Calculated properties

- MnAl (manganese aluminum) [Pm-3m, no. 221], -1% biaxial strain in the (111) plane: r2SCAN softest optical mode frequency at q = 0 (negative if unstable) 306.9 cm-1
- Li2BaAsP [I4mm, no. 107]: PET-MAD-S 1.6 (machine-learned potential) C44 45.31 GPa, Voigt-Reuss-Hill Poisson ratio ν_VRH 0.146, longitudinal wave speed cL in a polycrystal 4.861 km/s, aggregate shear-wave velocity VS 3.129 km/s, Debye characteristic temperature from elastic data 371.2 K
- MgSnF6 (magnesium hexafluorostannate) [Fm-3m, no. 225]: GLLB-SC theoretical minimum vertical band gap 9.662 eV
- Mg4SnS4Te [R3m]: PBEsol enthalpy of formation -1.13 eV atom⁻¹
- Ba2LaTaO6 [R-3, no. 148]: r2SCAN+D3(BJ)-ATM softest optical mode frequency at q = 0 (negative if unstable) 31.73 cm-1, orientationally averaged electronic relative permittivity εr,∞ 4.317, directionally averaged long-wavelength refractive index 2.078, birefringence (ne − no) -0.027
- A15 Ti3Hg [Pm-3n, no. 223]: rMS-RPBEl theoretical band gap Eg 0.00 eV
- SmYO2Br2 [Imma, no. 74], -1% biaxial strain in the (001) plane: rVV10 magnetic moment 0.83 μB per atom
- FeIrRhGe [F-43m, no. 216]: LDA magnetic moment 0.89 μB per atom